DFT results

compound & symmetry & functional & result \\
\hline
Mg$_2$ZnSeS$_2$ & No. 36 & r²SCAN & bandgap (r2SCAN, SOC not included) 3.38 eV \\
Nb$_5$W$_4$Al & No. 123 & r²SCAN & reflectivity (450 nm) 56 %; reflectivity (550 nm) 60 %; reflectivity (633 nm) 62 %; reflectivity (650 nm) 62 % \\